{"compound": "amorphous GaZnO_x (Ga/Zn = 1/1)", "system": "O atom (bonded to 1 Ga and 2 Zn at 1.82 to 1.95 Å) (the higher in coupling of 2 such), defect-free quenched configuration #6", "method": "HSE06 on r2SCAN geometries", "remark": "such values missed their lab check; a learned potential made the glass", "¹⁷O quadrupolar coupling constant C_Q [MHz]": 6.09}